Simulation summary

Formula; Space group; Case; Functional; Remark; WF [eV]
zirconium titanium germanide (Zr2TiGe2); P4/mbm; (100) surface, 10.4 Å film; r2SCAN+SOC; -; 3.52
Au3SbBi2 (100) surface; Cmcm; 20.4 Å film; HSE06; -; 4.28
HfV2B6; P6/mmm; (10-10) surface, 13.7 Å film; PBEsol; -; 5.35
MgV2Ir3 intermetallic; P4/mmm; (101) surface, 8.2 Å film; BLYP; -; 3.58
MoPtPdNi; P4mm; (110) surface, 3.8 Å film; r2SCAN; -; 4.82
CeSbTe; -; (001)-oriented film, about 9 Å thick, with S for the outermost Te; PBEsol; -; 4.10
hexagonal TbH3O3 (0001) surface; P6_3/m; 8.8 Å film; PBEsol; -; 2.71
V7Ru intermetallic; I4/mmm; (100) surface, 8.4 Å film; r2SCAN+SOC; -; 4.77
CoPt3Ni2; C2/m; (100) surface, 6.5 Å film; LDA; -; 5.43
gold gallium antimonide (Au2Ga2Sb); P6_3/mmc; (0001) surface, 12.8 Å film; r2SCAN+SOC; -; 4.33
Mn3Ga; P63/mmc; (10-10) surface, 4.4 Å film; r2SCAN; "not the ground state; doubtful"; 4.75
tin telluride (SnTe5); P2/m; (100) surface, 11.0 Å film; optB86b-vdW; -; 5.27
Y3Rh2Sn; -; (101) film, about 10 Å thick (on the ordered crystal's own axes), with Pt for the outermost Rh; mBEEF; -; 3.75
kotulskite (palladium monotelluride); P6_3/mmc; (10-10) surface, 10.8 Å film; SCAN+rVV10; -; 4.86
niobium palladium silicide (NbPdSi); Pnma; (010) surface, 3.7 Å film; HSE06; -; 4.42
Ni3CuAl2; P4/mmm; (110) surface, 4.1 Å film; MS-B86bl; -; 4.62
Mo2Pd3 intermetallic; -; (001)-oriented film, about 10 Å thick ({100} on the underlying cubic axes); LDA; -; 4.65
V2Sn intermetallic; I4/mmm; (110) surface, 9.1 Å film; r2SCAN; -; 4.51
ScNi; -; (110) film, about 9 Å thick, with Cu for the outermost Ni; r2SCAN; -; 3.51
nickel germanide (Ni3Ge); -; (100)-oriented film, about 9 Å thick, with Pd for the outermost Ni; r2SCAN; -; 4.85
TiPo (11-20) surface; P6_3/mmc; 7.4 Å film; PBEsol; -; 3.90
TlFeS2; C2/m; (100) surface, 10.1 Å film; PBEsol; "not the ground state; doubtful"; 4.09
Cr2Rh3Zn intermetallic; P4/mmm; (101) surface, 8.5 Å film; r2SCAN; -; 4.07
MoCr intermetallic; Pm-3m; (110) surface, 10.5 Å film; r2SCAN; -; 4.66